Q: What does ωB97M-V/SMD//B3LYP-D4 give for the first intermediate in the aqueous acid hydrolysis of the Si-N bond of Si(NH2)2(OH)-NHSiH3 (a cluster model of silicon nitride) with H3O⁺ (4 further explicit waters, etchant at 1 mol/L, associative path; at this point: adduct)?
A: The Wiberg index of the scissile Si–N bond to the leaving group is 0.77, the q_IAO(central Si) is 1.77 e and the q_IAO(leaving N) is -1.19 e.

Task: estimate the r²SCAN result for the vacancy-magnesium pair (Va(O)–Mg(Zn)) in wurtzite ZnO (total magnetic moment 0 μB for q = +2 and 1 μB for q = +1) (remark: one charge is never the lowest (negative U); the pair isn't bound at some charges; from an extrapolated curve; such barriers missed their lab check, and real ones can be far lower).
Answer: ΔE_b for electron capture, q = +2 (classical, from potential energy curves along the configuration coordinate) 0.16 eV, Marcus barrier for electron capture in charge state +2 0.17 eV and Marcus barrier height for hole trapping at the defect with charge +1 0.00 eV

Q: What does PBE0-D3(BJ)/SMD//B3LYP-D4 with no outer waters and a literature proton hydration energy give for the dissociation of [Cu(C3H4N2)2(H2O)4]²⁺ into [Cu(C3H4N2)2(OH)(H2O)2]⁺, H2O and H⁺ in water (ligand, in any protonation state: imidazole) (remark: the same calculation in ωB97M-V/SMD missed its lab check; the method's mean absolute error on like measurements is 4.1 log units)?
A: The pK_a at 25 °C is 7.4.

Q: What does RPBE ΔSCF on r2SCAN+rVV10 geometries give for a C atom (in C3NiO3; bonded to O and Ni, and to Pt of the surface; one of 2 alike) of the adsorbed product of the step Ni(CO)4 → Ni(CO)3* + CO* on bare Pt(111) (coverage 0.94 per nm²) (remark: not checked against measurements; the program warned about the relaxation's electronic state; the product may have lower forms)?
A: The C 1s CLS with the bare substrate's work function added, vs. gaseous Ni(CO)4 (C site bonded to O and Ni) is -2.32 eV.